Simulation summary

We ran r2SCAN meta-GGA on an O atom (bonded to 4 In at 2.13 to 2.25 Å) in non-crystalline In–Ga–Zn oxide with [In]:[Ga]:[Zn] = 10:1:1 (defect-free, quenched sample 1) (remark: such values missed their lab check; a learned potential made the glass; the sign means little, as η is near 1) and found that its ¹⁷O quadrupole coupling C_Q (eQV_zz/h) is 2.63 MHz and its η (EFG) is 0.95.
We ran r2SCAN meta-GGA on an O atom (bonded to 1 In, 1 Ga and 1 Zn at 1.92 to 2.10 Å) in amorphous InGaZnO4 (cooled at 3 K/ps) (defect-free, quenched sample 3) (remark: such values missed their lab check; a learned potential made the glass; the sign means little, as η is near 1) and found that its ¹⁷O quadrupole coupling C_Q (eQV_zz/h) is 3.42 MHz and its η (EFG) is 0.96.
We ran LAK on r2SCAN geometries on an O atom (bonded to 2 In and 2 Ga; 2.72 Å from the defect) at an O vacancy (charge +2; the missing O was bonded to 2 In and 2 Ga; nearest metals In at 2.1 Å, Ga at 2.4 Å, Ga at 2.5 Å, In at 2.5 Å and Ga at 3.6 Å) in amorphous In-Ga mixed oxide with a molar In-to-Ga ratio of 1:2 (remark: such values missed their lab check; a learned potential made the glass) and found that its ¹⁷O quadrupole coupling C_Q (eQV_zz/h) is 2.51 MHz.
We ran r2SCAN meta-GGA on an O atom (bonded to 3 In; 3.27 Å from the defect) at interstitial H (charge -1; as H on metal; nearest metals In at 1.8 Å, Ga at 2.4 Å, In at 2.6 Å, In at 3.2 Å and Zn at 3.4 Å) in amorphous In-Ga-Zn oxide (In:Ga:Zn = 2:1:1) (remark: such values missed their lab check; a learned potential made the glass; usually not the lowest form at this charge; includes a lasting rearrangement of the glass) and found that its ¹⁷O quadrupole coupling C_Q (eQV_zz/h) is -4.34 MHz and its η (EFG) is 0.64.
We ran r2SCAN meta-GGA on an O atom (bonded to 4 In; 2.91 Å from the defect) at interstitial H (charge -1; as a hydroxyl; nearest metals Zn at 2.3 Å, In at 2.6 Å, In at 2.8 Å, Zn at 2.9 Å and In at 2.9 Å) in non-crystalline In–Ga–Zn oxide with [In]:[Ga]:[Zn] = 5:1:6 (remark: such values missed their lab check; a learned potential made the glass; it may ionize in a larger cell; metals trap two of the electrons, and in HSE06 such forms are almost never as stable as charge +1) and found that its ¹⁷O quadrupole coupling C_Q (eQV_zz/h) is -3.45 MHz and its η (EFG) is 0.81.
When an O atom (bonded to 1 In, 1 Ga and 1 Zn; 3.38 Å from the defect) at an O vacancy holding one H (charge +1; as H on metal; the missing O was bonded to 1 In, 1 Ga and 1 Zn; nearest metals Ga at 1.8 Å, In at 2.1 Å, Zn at 2.5 Å, Ga at 2.8 Å and Zn at 3.4 Å) in non-crystalline In–Ga–Zn oxide with [In]:[Ga]:[Zn] = 1:2:1 is calculated with r2SCAN meta-GGA (remark: such values missed their lab check; a learned potential made the glass), the ¹⁷O quadrupole coupling C_Q (eQV_zz/h) is 4.95 MHz and the η (EFG) is 0.41.
When an O atom (bonded to 3 In and 1 Ga; 3.20 Å from the defect) at interstitial H (charge -1; as a hydroxyl; nearest metals Ga at 2.3 Å, In at 2.5 Å, In at 2.5 Å, In at 2.8 Å and Ga at 2.9 Å) in non-crystalline In–Ga–Zn oxide with [In]:[Ga]:[Zn] = 3:1:1 is calculated with HSE06 on r2SCAN geometries (remark: such values missed their lab check; a learned potential made the glass; it may ionize in a larger cell; metals trap two of the electrons, and in HSE06 such forms are almost never as stable as charge +1; includes a lasting rearrangement of the glass), the ¹⁷O quadrupole coupling C_Q (eQV_zz/h) is -3.42 MHz.
We ran LAK on r2SCAN geometries on an O atom (bonded to 1 In, 1 Ga and 2 Zn; 3.96 Å from the defect) at interstitial H (charge +1; as a hydroxyl; nearest metals In at 2.5 Å, In at 2.6 Å, Zn at 2.7 Å, In at 2.8 Å and Zn at 2.8 Å) in non-crystalline In–Ga–Zn oxide with [In]:[Ga]:[Zn] = 1:1:2 (remark: such values missed their lab check; a learned potential made the glass) and found that its ¹⁷O quadrupole coupling C_Q (eQV_zz/h) is 2.54 MHz.